Simulation summary

Within WC, YCrGe3 (space group P63/mmc) (spins alternating (0001) planes) (remark: doubtful: it includes the strain energy of another functional's geometry) is found to have an energy difference ΔE relative to the ferromagnetically initialised solution of 111.8 meV per Cr atom.